amorphous form of InGaZnO4, In atom (neighbours O at 2.02, 2.10, 2.16, 2.17 and 2.22 Å; nearest metal Ga at 2.92 Å; 2.42 Å from the defect) at an O vacancy (charge +2; the missing O was bonded to 3 In and 1 Ga; nearest metals Ga at 2.1 Å, In at 2.3 Å, In at 2.4 Å, In at 2.5 Å and Zn at 3.1 Å) by HSE06 on r2SCAN geometries (remark: such values missed their lab check, which had only other elements; a learned potential made the glass; includes a lasting rearrangement of the glass; the sign means little, as η is near 1) => ¹¹⁵In quadrupole coupling C_Q (eQV_zz/h) -191 MHz, quadrupole asymmetry parameter η 0.96
amorphous In-Ga-Zn oxide (In:Ga:Zn = 2:1:2), In atom (bonded to 6 O; 2.38 Å from the defect) at interstitial H (charge -1; as a hydroxyl; nearest metals Ga at 2.3 Å, In at 2.4 Å, Zn at 2.7 Å, In at 2.7 Å and Zn at 2.8 Å) by r²SCAN (remark: such values missed their lab check, which had only other elements; a learned potential made the glass; it may ionize in a larger cell; metals trap two of the electrons, and in HSE06 such forms are almost never as stable as charge +1) => ¹¹⁵In quadrupole coupling C_Q (eQV_zz/h) 236 MHz, quadrupole asymmetry parameter η 0.05
amorphous multicomponent oxide with In, Ga and Zn cations in a mole ratio of 5:1:6, In atom (bonded to 5 O; 3.70 Å from the defect) at interstitial H (charge +1; as a hydroxyl; nearest metals Zn at 2.5 Å, In at 2.5 Å, Ga at 2.6 Å, Zn at 2.7 Å and Zn at 3.0 Å) by LAK on r2SCAN geometries (remark: such values missed their lab check, which had only other elements; a learned potential made the glass; includes a lasting rearrangement of the glass) => ¹¹⁵In quadrupole coupling C_Q (eQV_zz/h) -265 MHz
amorphous In-Ga oxide (In:Ga = 3:1), In atom (bonded to 6 O at 2.09 to 2.33 Å), defect-free, quenched sample 1 by r2SCAN with semicore states (remark: such values missed their lab check, which had only other elements; a learned potential made the glass; the sign means little, as η is near 1) => ¹¹⁵In quadrupole coupling C_Q (eQV_zz/h) 245 MHz